With ωB97X-D3(BJ), we obtain for gaseous In(SH)3 (name: tris(sulfanyl)indium) an In(center)–S(ligand) distance of 2.357 Å and a bond angle ∠(S–In–S) of 120 °.